Simulation summary

Q: What does TASK give for substitutional Ga on the Si site near the interface of SiO2 on the polar faces of GaN (2.5 Å into the amorphous SiO2 from interface 1, the Ga face, (0001), of GaN against SiO2, at a site bonded to 4 O) (remark: one site in one model; shallow levels aren't counted)?
A: The q (E_VBM ≤ EF ≤ E_CBM, GaN) is -1 e.

Q: What does r2SCAN meta-GGA give for substitutional Si on the Ga site near the interface of Si3N4 on the polar faces of GaN (0.8 Å into the GaN from interface 1, the Ga face, (0001), of GaN against Si3N4) (remark: one site in one model; shallow levels aren't counted)?
A: The q (E_VBM ≤ EF ≤ E_CBM, GaN) is 1 e.